BaPd(SO4)2 (C2/m) / r2SCAN / occupation n_5p per Ba atom 6.0 / centre of gravity of the occupied Ba 5p states with respect to the top of the valence band -11.32 eV / occupation n_4d per Pd atom 8.6 / centre of gravity of the occupied Pd 4d states with respect to the top of the valence band -1.34 eV / occupation n_3p per S atom 1.2 / centre of gravity of the occupied S 3p states with respect to the top of the valence band -7.22 eV
CaSbF5 (C2/c) / r2SCAN / effective mass of electrons 1.60 m0
TaMnPd6 (P4/mmm) / r2SCAN / compression modulus 187 GPa
GaNa3K2Br6 (C2/m) / r2SCAN+rVV10 / mean K Bader volume 20.9 Å³ / mean Na Bader volume 9.8 Å³ / mean Ga Bader volume 25.1 Å³ / mean Br Bader volume 42.6 Å³